Calculated properties

Task: estimate the r²SCAN+rVV10 result for the band of the antisymmetric deformation of CH3 bonded to Si (2 modes per cell) at the reacting site after the step SiMe3(NMe2) → SiMe3* + NMe2* on pristine Mo(110) slab (1.1 nm² cell) (remark: such values missed their lab check in r2SCAN+rVV10; the product may have lower forms).
Answer: harmonic vibrational frequency (intensity-weighted average) 1434 cm⁻¹ and harmonic frequency ω of the deuterated analog (D for H) 1036 cm⁻¹

Task: estimate the rev-vdW-DF2 result for the band of the torsion of OH bonded to Si (mixed with the bend of OH bonded to In; one mode per cell) at the reacting site before the step In-O-H* + HfCl4 → In-O-HfCl3* + HCl (earlier: InMe3 binds at O-H and loses Me as CH4, then H2O replaces the grafted group's Me with OH, releasing CH4 (twice)) on (101) surface of α-cristobalite SiO2 with 4.9 Q³ silanols/nm² (1.6 nm² cell) (remark: such values missed their lab check in r2SCAN+rVV10; less sure, as it couples to atoms that were held).
Answer: harm. freq. 737 cm⁻¹

Q: What does r²SCAN+rVV10 give for the band of the antisymmetric Si-N stretch of N bonded to Hf and two Si (one mode per cell) at the reacting site before the step N-H* + N-Hf(NH2)3* → (N)2Hf(NH2)2* + NH3 (earlier: HfCl4 binds at N-H and loses Cl as HCl, then NH3 replaces the grafted group's Cl with NH2, releasing HCl (three times)) on β-Si3N4(0001) surface terminated with 6.0 NH2 and 6.0 NH per nm² (1.5 nm² cell) (remark: such values missed their lab check in r2SCAN+rVV10)?
A: The harm. freq. is 1053 cm⁻¹ and the harmonic frequency ω of the deuterated analog (D for H) is 1052 cm⁻¹.

Task: estimate the PBEsol result for the band of the twist of CH2 bonded to two C (mixed with the twist of CH2 bonded to C and Si; one mode per cell) at the reacting site after the step O-H* + Si(nPr)Cl3 → O-Si(nPr)Cl2* + HCl on hydroxylated monoclinic HfO2(-111), with 2.3 terminal OH and 2.3 bridging OH per nm² (1.3 nm² cell) (remark: such values missed their lab check in r2SCAN+rVV10; the product may have lower forms).
Answer: harm. freq. 1266 cm⁻¹

Task: estimate the PBEsol result for the band of the bend of OH bonded to two Zn (mixed with the bend of OH bonded to Ga and In; the lower in wavenumber of 2 such; one mode per cell) at the reacting site before the step O-H* + O-AlMe2* → (O)2AlMe* + CH4 (earlier: AlMe3 monomer binds at O-H and loses Me as CH4) on amorphous InGaZnO4 surface with 6.9 OH groups per nm² (1.2 nm² cell) (remark: such values missed their lab check in r2SCAN+rVV10; one small patch, and a learned potential made the glass).
Answer: harm. freq. 830 cm⁻¹

Task: estimate the r²SCAN+rVV10 result for the band of the wag of BH2 bonded to two Si (mixed with the antisymmetric Si-B stretch of BH2 bonded to two Si; one mode per cell) at the reacting site after the step BH3(g) + H* → BH2* + H2(g) (at a surface Si atom) on H-covered Si(001)-2×1 (2.4 nm² cell) (remark: other bonds also changed, which the equation doesn't show; the product may have lower forms).
Answer: harm. freq. 771 cm⁻¹ and harmonic frequency ω of the deuterated analog (D for H) 676 cm⁻¹

Q: What does r²SCAN+rVV10 give for the band of the Mo-F stretch of F bonded to Mo (the lower in wavenumber of 2 such; one mode per cell) at the reacting site after the step O-H* + MoF6 → O-MoF5* + HF on α-Al2O3(0001) (hydroxylated, bridging OH: 15.3 nm⁻²) (1.4 nm² cell) (remark: such values missed their lab check in r2SCAN+rVV10; the product may have lower forms; less sure, as it couples to atoms that were held)?
A: The harm. freq. is 575 cm⁻¹.

Task: estimate the HSE06 at r²SCAN's lattice result for a nearest-neighbor Mg_{Ga}–Ge_{Ga} pair in gallium nitride (GaN) (charge 0, C1 symmetry, local vibrational mode: the highest of 4, mostly of atoms other than the defect's Mg) (remark: may lie within the host's longitudinal optical band).
Answer: harm. freq. 765 cm⁻¹

Q: What does rev-vdW-DF2 give for the band of the rock of SiH2 bonded to C and Si (mixed with the motion of the slab's own bonds; Si-Si stretch of SiH2 bonded to C and Si; one mode per cell) at the reacting site after the step SiH3CH3(g) → SiH2CH3* + H* (at the two atoms of one dimer (bare Si and bare Si)) on adsorbate-free Si0.5Ge0.5(001)-2×1 (2.5 nm² cell) (remark: the product may have lower forms)?
A: The harm. freq. is 434 cm⁻¹.

Task: estimate the PBEsol result for the band of the antisymmetric deformation of CH3 bonded to O (2 modes per cell) at the reacting site before the step OMe* → O* + CH3* (earlier: OMe is adsorbed alone) on pristine Ru(0001) slab (1.0 nm² cell) (remark: such values missed their lab check in r2SCAN+rVV10).
Answer: harmonic vibrational frequency (intensity-weighted average) 1400 cm⁻¹